First-principles data

ordered Na0.5Li0.5ErTe2 (R-3m) / optB86b-vdW / mass density: 6.22 g/cm^3 / signed distance to the hull of all other phases (positive above): 1 meV/atom